Simulation summary

ZnSe, substitutional gallium on the zinc site (GaZn)
functional: DD-RSH-CAM
distance from the Ga atom to its nearest neighbour, Se (charge -1): 2.59 Å
displacement of the Ga atom from the lattice site (charge -1): 1.59 Å

alpha-GeSe (space group Pnma, No. 62), substitutional gallium on the germanium site (GaGe)
functional: r2SCAN+rVV10
distance from the Ga atom to its nearest neighbour, Se (charge +1): 2.33 Å
displacement of the Ga atom from the lattice site (charge +1): 0.89 Å
distance from the Ga atom to its nearest neighbour, Se (charge 0): 2.52 Å
displacement of the Ga atom from the lattice site (charge 0): 0.18 Å
distance from the Ga atom to its nearest neighbour, Se (charge -1): 2.68 Å
displacement of the Ga atom from the lattice site (charge -1): 0.35 Å